amorphous InGaZnO4, O atom (neighbours Ga at 1.98 Å (which has 5 O), Zn at 2.01 Å (3 O), In at 2.23 Å (6 O), In at 2.23 Å (6 O); 3.23 Å from the defect) at an O vacancy (charge +1; the missing O was bonded to 1 Ga and 3 Zn; nearest metals Zn at 1.8 Å, Zn at 1.9 Å, Zn at 2.6 Å, Ga at 3.0 Å and In at 3.4 Å) by HSE06 on r2SCAN geometries (remark: a learned potential made the glass; this form is never the stable one in HSE06) -> s-orbital spin population in the atom's PAW sphere 0.003 electrons, p-orbital spin population in the atom's PAW sphere 0.031 electrons